First-principles data

MACE-MPA-0 (machine-learned potential) gives KSrNbSbO6 in F-43m a formation energy of -2.3 eV atom⁻¹.
GGA-PBEsol gives TaNb5C6 in P-6 (+2% biaxial strain parallel to (0001)) (remark: doubtful: the cells may differ in a second way, such as a distortion that only some of them made, so their differences needn't come from the stated change) a density of electronic states g(E) within roughly 0.4 eV on either side of the Fermi level of 0.608 states/eV per atom, an E_strained − E_unstrained of 11.95 meV/atom and a mean in-plane normal stress in the tension-positive convention of 7.202 GPa.
GGA-PBE gives tetragonal perovskite SrHfO3 (-2.4% biaxial strain parallel to (001)) (remark: doubtful) a harmonic average of the effective mass of holes over crystal directions of 0.743 m_0 and an E_strained − E_unstrained of 15.94 meV/atom.
SevenNet-l3i5 (machine-learned potential) gives Zr3InN4 in Pm-3m a G_Hill of 96.68 GPa, a Young's modulus E in the Hill approximation of 255.7 GPa, an elastic modulus C11 of 422.6 GPa, an elastic modulus C12 of 149.1 GPa, an elastic modulus C44 of 76.42 GPa and a Poisson's ratio νH in the Hill approximation of 0.323.